DFT results

CaCd₂Ag₂ [I4/mmm], at the lattice parameters of CaAu₂Ag₂ / r²SCAN / c-axis resistivity–mean free path product 10.10 10⁻¹⁶ Ω m²
LuYO₃ [P2₁/m] / LDA (remark: doubtful) / hole effective mass (harmonic mean over directions) 1.470 m₀